Simulation summary

1. O6 V5 (C2/m), element: Li: derived from the filling of voids (a learned potential's choice of filling) interstitial lithium storage capacity 75 mAh/g
2. NbO (Pm-3m), element: Li: derived from the filling of voids (the only filling that fitted) interstitial lithium storage capacity 80 mAh/g
3. vanadium(V) oxide (Pnma), element: Li: r2SCAN interstitial lithium storage capacity 142 mAh/g
4. O8 V4 Y1 (P21/c), element: Li: derived from the filling of voids (a learned potential's choice of filling) interstitial lithium storage capacity 63 mAh/g